Task: estimate the hybrid DFT (HSE06) result for BiCa2I (R-3m, #166).
Answer: calculated direct gap Eg^dir 1.69 eV

Q: What does hybrid DFT (HSE06) give for Ca2BiBr (R-3m)?
A: The calculated direct gap Eg^dir is 1.08 eV.